Calculations on Li2SrSiO4 [Ama2] with r2SCAN meta-GGA yield a theoretical band gap of 5.17 eV.
Calculations on interstitial H in Na6MgCd3Sb2O12 [P2] with the study of a defect in DD-RSH-CAM (with r²SCAN's lattice and size correction) yield a formation energy of interstitial H⁺ at the valence-band top, from H2 gas, by DD-RSH-CAM of -2.75 eV.
With r2SCAN meta-GGA, we obtain for MnGa6 [No. 11] a volume of 17.5 Å³ per atom.
With r²SCAN+U, we obtain for MgFe2O3 [No. 63] an energy of formation of -1.92 eV per atom.